First-principles data

At the rSCAN level, a neutral W vacancy in Ta2WMo (F-43m) (32-atom cell) shows an average DOS within approximately ±0.4 eV of the Fermi level of 0.788 states/eV per atom.
According to GGA-PBEsol, V$_\text{La}$[0] (site 1 of 2) in BaLa$_{5}$S$_{8}$ (No. 82) (28-atom cell) (remark: doubtful: the cell, or its vacuum, may be too small for this result) has an average DOS within approximately ±0.4 eV of the Fermi level of 0.468 states/eV per atom.